With harmonic transition-state theory on RPBE//rev-vdW-DF2, we obtain for the surface reaction HCOOH(ads) → COOH(ads) + H(ads) on Ru(10-15) precovered with 1.8 ethylcyclopentadienyl groups per nm² (periodic surface cell of 1.69 square nanometres) (remark: an adsorbed state may be short-lived; the saddle is mainly another motion than the bond's breaking) a base-10 logarithm of the forward reaction rate constant in s⁻¹ at 200 °C of 12.4, a base-10 logarithm of the forward reaction rate constant in s⁻¹ at 300 °C of 12.5 and a base-10 logarithm of the forward reaction rate constant in s⁻¹ at 400 °C of 12.6.

Calculations on MeOH adsorbed on bare tetragonal W2N(001), of the β-Mo2N type (undissociated, 0.68 molecules/nm²) with r²SCAN+rVV10 (remark: this method missed its lab check; the surface is metastable, as it has a lower form) yield an adsorption energy (negative if bound) of -1.25 eV.

Calculations on the oxygen-silicon pair (O_C–Si_C) in 4H-carborundum (4H polytype, charge +1, spin 1/2, on the hexagonal site of C and the quasi-cubic site of C, about Cs symmetry, nucleus: Si with 4 Si at 2.15 to 2.20 Å, part of the defect, 3.12 Å from the atom with the most spin) with PBEsol on HSE06 geometries (remark: this charge is never the stable one) yield a Voronoi spin population of the atom of 0.011 electrons.

With optB88-vdW//rev-vdW-DF2, we obtain for the dissociation of SiCl3F* into SiCl2F* and Cl* on the Si-terminated HfSi(210) surface (lattice parameters b < c < a) (remark: not checked against measurements) a reaction energy with each species adsorbed separately of -2.16 eV.

With ωB97M-V/C-PCM//B3LYP-D4, we obtain for the solution-phase oxidation by HO2⁻ of the Ge–Si linkage in GeH2F–SiH3 (a cluster mimicking SiGe, with water as solvent) (multistep oxidation in 1 M etchant with 3 extra explicit solvent waters) (remark: this method missed its lab check; the change with temperature is unreliable; counts from a minimum that may not be reached; ωB97M-V's barriers for Ge and SiGe are far above those from measured etch rates) a per-bond log10 TST rate (rate in s⁻¹) for 1 M etchant at T = 80 °C of 7.4.

With optB88-vdW//rev-vdW-DF2, we obtain for the reaction Al(CH3)2Cl* → Al(CH3)Cl* + CH3* on Al-terminated γ-TiAl(110) precovered with 7.3 Br per nm² (periodic surface cell of 1.37 square nanometres) (remark: the same calculation in rev-vdW-DF2 missed its lab check on clean surfaces' barriers; the layer has a lower arrangement that the search missed; the barrier may be too high, as the path starts above the reactants' lowest state; the surface itself rearranges; may include a further rebuilding of the surface; any barrier to entering the layer is left out) a TS energy vs. gas-phase reactant of -0.35 eV.

With r²SCAN+rVV10, we obtain for AlN(10-10) carrying 8.6 × 10¹⁴ HCl cm⁻² on a termination of one OH per top Al and one H per top N (in-plane supercell area: 0.93 nm2) (remark: a rebuilt layer, which a real surface needn't reach; the starting surface has a lower form) a mean net atomic charge (Bader) after modification, surface Al with 1 added Cl neighbors of 2.51 e and an average length of the unbroken Al–N back bonds after surface modification, for surface Al atoms with 1 added Cl attached of 1.873 Å.

Calculations on the calcium-zirconium pair (Ca_Ga–Zr_Ga) in β-gallia in C2/m (charge +1, spin 1/2, on the Ga site with 6 O at a mean 2.00 Å and the Ga site with 6 O at a mean 2.00 Å, about C1 symmetry, nucleus: Ca with 6 O at 2.15 to 2.31 Å, part of the defect, 2.29 Å from the atom with the most spin) with r²SCAN on HSE06 geometries yield a ⁴³Ca nuclear quadrupole coupling constant of -3.24 MHz and a Voronoi spin population of the atom of -0.003 electrons.

Calculations on an O atom (bonded to 3 In and 1 Ga; 2.69 Å from the defect) at an O vacancy holding one H (charge -1; as H on metal; the missing O was bonded to 2 In and 2 Ga; nearest metals Ga at 1.8 Å, In at 2.3 Å, In at 2.6 Å, Ga at 3.4 Å and Ga at 3.5 Å) in indium gallium oxide (amorphous, 3 In per 1 Ga) with HSE06 on r²SCAN geometries (remark: such values missed their lab check; a learned potential made the glass; the structure isn't a minimum in HSE06; it may ionize in a larger cell; metals trap two of the electrons, and in HSE06 such forms are almost never as stable as charge +1; includes a lasting rearrangement of the glass) yield a C_Q(¹⁷O) of -4.34 MHz.

Calculations on a Zn atom (bonded to 4 O; 2.96 Å from the defect) at an O vacancy (charge 0; the missing O was bonded to 1 In and 3 Zn; nearest metals Zn at 1.7 Å, In at 2.4 Å, Zn at 2.4 Å, Zn at 2.7 Å and Zn at 3.0 Å) in indium zinc oxide (amorphous, 1 In per 2 Zn) with r²SCAN (remark: not checked against measurements; a learned potential made the glass; with the core hole its sign may differ) yield an initial-state contribution to the Zn 1s binding energy shift from the average over Zn atoms in the defect-free film of 0.22 eV and a defect-induced initial-state shift in the Zn 1s binding energy of the same atom of 0.16 eV.

Calculations on a bismuth dopant on a nitrogen site in hexagonal Ti2AlN in P63/mmc with optB86b-vdW on r²SCAN geometries (remark: not checked against measurements) yield a defect formation energy of dissolved Bi, chemical potentials set by bulk Bi and N2 of 11.42 eV.

With rev-vdW-DF2, we obtain for a single S_Al defect 5.7 Å beneath the Al-terminated NiAl(100) surface (remark: this method missed its lab check on pure metals; the clean slab may be magnetic) a formation energy of substitutional S on the Al site relative to H2S(g) − H2(g) and Al(s) of 2.35 eV.

Calculations on tin diffusion by exchange with a vacancy in cubic zirconium(IV) carbide in Fm-3m (Zr-site substitutional–vacancy pair, vacancy also on the Zr site) with r²SCAN yield a Bader charge of Sn in the lowest-energy configuration of 0.71 e, a μ(Sn) in the lowest-energy state of 0 Bohr magnetons, a defect relaxation volume in the ground state of -2.4 Å³ and a shortest Sn-C distance in the lowest-energy state of 2.35 Å.

Calculations on the gallium-manganese pair (Ga_Si–Mn_i) in elemental silicon (charge 0, spin 2, about Cs symmetry, nucleus: Ga with 4 Si at 2.34 to 2.47 Å and 1 Mn at 2.49 Å, part of the defect, 2.49 Å from the atom with the most spin) with PBEsol on HSE06 geometries (remark: the isotropic part lacks core polarization) yield an isotropic hf interaction constant a of ⁶⁹Ga of -12.5 MHz and a ⁶⁹Ga anisotropic hyperfine parameter b (A∥ = a + 2b) of -3.70 MHz.

Calculations on interstitial O near the interface of SiO2 on Si3N4 (1.5 Å into the amorphous Si3N4 from interface 2, bonded to 3 Si at charge +2, bonded to 2 Si at charge -2) with HSE (remark: one site in one model; the defect moves or rebonds away from this site; its depth differs with its charge) yield a M_tot (spin) for charge state -2 of 0.00 Bohr magnetons, a minimum bond length at the O atom (O–Si bond), charge state -2 of 1.590 Å and an IAO-based partial atomic charge on O at total charge -2 of -0.91 e.

With RPBE//rev-vdW-DF2, we obtain for the decomposition of surface-bound Pt(CH2CHCH2)2 to surface-bound Pt(CH2CHCH2)(CH2CHCH) and H on Si-terminated PtSi(011) (b < a < c) bearing an Pt precoverage of 17.7 per nm² (periodic surface cell of 1.58 square nanometres) (remark: the surface itself rearranges; DFT didn't follow the whole path) an energy barrier for the surface reaction from the adsorbed initial state of 1.44 eV.